Q: What does DFT-HSE06 give for C7H4FO5PZn2 (P21/c)?
A: The theoretical least direct gap is 4.67 eV and the theoretical band gap with spin-orbit coupling is 4.67 eV.

Q: What does DFT-HSE06 give for BaCaFeN2 (C2/m)?
A: The theoretical least direct gap is 1.73 eV.

Q: What does r²SCAN+rVV10 give for Rb3SBr (Pnma)?
A: The theoretical least direct gap is 2.10 eV.

Q: What does DFT-HSE06 give for CaTaAsO6 (P-31c)?
A: The theoretical least direct gap is 4.59 eV, the theoretical band gap with spin-orbit coupling is 4.54 eV and the theoretical least direct gap with spin-orbit coupling is 4.54 eV.

Q: What does DFT-HSE06 give for Li2CaPuF8 (lithium calcium plutonium fluoride) (I-4)?
A: The theoretical least direct gap is 4.15 eV.

Task: estimate the DFT-HSE06 result for Tl2InGaCl6 (thallium indium gallium chloride) (R-3).
Answer: theoretical least direct gap 3.37 eV, theoretical band gap with spin-orbit coupling 2.99 eV and theoretical least direct gap with spin-orbit coupling 3.36 eV

Task: estimate the DFT-HSE06 result for LiTiTe2 (lithium titanium telluride) (P-3m1).
Answer: theoretical least direct gap 1.10 eV

Task: estimate the DFT-HSE06 result for Li3BiO4 (lithium bismuth oxide) (P42/mnm).
Answer: theoretical least direct gap 2.99 eV, theoretical band gap with spin-orbit coupling 2.72 eV and theoretical least direct gap with spin-orbit coupling 3.02 eV

Task: estimate the DFT-HSE06 result for AgPtF5 (silver platinum fluoride) (C2/c).
Answer: theoretical least direct gap 1.34 eV, theoretical band gap with spin-orbit coupling 1.41 eV and theoretical least direct gap with spin-orbit coupling 1.41 eV

Task: estimate the DFT-HSE06 result for C20H14O10Zn (P-1).
Answer: theoretical least direct gap 3.52 eV and theoretical band gap with spin-orbit coupling 3.50 eV

Q: What does DFT-HSE06 give for Zr(HPO3)2 (P-3m1)?
A: The theoretical least direct gap is 6.05 eV and the theoretical band gap with spin-orbit coupling is 6.04 eV.

Q: What does DFT-r2SCAN give for K3PdO2 (Pnnm)?
A: The theoretical least direct gap is 0.34 eV.

Q: What does r²SCAN+rVV10 give for C11H19Cl2FeN2PS (P-1)?
A: The theoretical least direct gap is 1.17 eV.

Task: estimate the DFT-HSE06 result for Magnéli phase Ti5O9.
Answer: theoretical least direct gap 1.35 eV

Q: What does r²SCAN+U give for Sr2Mn(OH)6 (P21/c)?
A: The theoretical least direct gap is 2.89 eV.

Task: estimate the DFT-HSE06 result for ErP3O9 (Cc) (remark: 4f levels left out).
Answer: theoretical least direct gap 7.70 eV